DFT results

We ran DFT (r2SCAN) on Nb substituting for W in amorphous W$_2$C (mean over sites) (remark: a learned potential made the glass) and found that its Bader charge of Nb is 1.23 e, its QTAIM atomic volume of Nb is 12.8 Å³, its Nb magmom is 0 μB and its first-neighbour distance of the Nb atom is 2.21 Å.

We ran DFT (r2SCAN) on niobium diffusion by exchange with a vacancy in Al1 C1 Ti2 in No. 194 (on Al's site, paired with a vacancy of Al) and found that its QTAIM (Bader) net atomic charge of Nb at the saddle point is -0.94 e, its magnetic moment of Nb at the transition state is 0 μB, its relaxation volume ΔV$_{rel}$ at the transition state is 2.0 Å³, its d$_{min}$(Nb-Ti) at the TS is 2.61 Å and its d$_{min}$(Nb-Al) at the TS is 2.73 Å.